Computed values

## GaAlO3 (space group R3c)
DFT (PBE) results
remark: doubtful: it includes the strain energy of another functional's geometry
formation energy: -2.37 eV/atom

## Ga2CO (space group P3m1)
PBE+D3(BJ) results
remark: doubtful: it includes the strain energy of another functional's geometry
formation energy: -0.46 eV/atom

## W3GeSi5 (space group Fmm2)
DFT (PBE) results
formation energy: -0.25 eV/atom

## ordered AuZn0.25Cd0.75 (space group R-3m)
AM05 results
formation energy: -0.11 eV/atom

## Al2PO5 (space group P-1)
r2SCAN+rVV10 results
remark: doubtful: it includes the strain energy of another functional's geometry
formation energy: -2.82 eV/atom

## AlInGa2O6 (space group R3)
DFT (PBEsol) results
formation energy: -2.11 eV/atom

## KAgO2 (space group P21/c)
DFT (PBEsol) results
formation energy: -0.68 eV/atom

## InGaO3 (space group R3c)
DFT (PBE) results
formation energy: -1.65 eV/atom